| compound | system | functional | remark | vacuum level step across the film (positive-polarization side minus negative-polarization side) [eV] |
|---|---|---|---|---|
| unsupported 6-cation-layer (001) slab cleaved from ferroelectric o-Hf₀.₅Zr₀.₅O₂ (Pca21) | polar axis c, Hf and Zr in alternate planes, with 1 × (O replaced by N on the positive face and H⁺ added on the negative face) per 26 Å² cell | LDA on r2SCAN+rVV10 geometries | not checked against measurements; sensitive to the arrangement of H | 1.46 |
| a free-standing (111) film of 5 cation layers cut from polar orthorhombic (Pca21) ZrO2 | polar axis c, with 2 × (O replaced by NH) on each face per 46 Å² cell | LDA on r2SCAN+rVV10 geometries | not checked against measurements; sensitive to the arrangement of H | -1.33 |
| a free-standing (001) film of 6 cation layers cut from polar orthorhombic (Pca21) HfO2 | polar axis c, with 2 H2O taken up on each face and 1 × (H⁺ taken off on the positive face and H⁺ added on the negative face) per 26 Å² cell | r2SCAN+rVV10 | not checked against measurements; sensitive to the arrangement of H | 0.74 |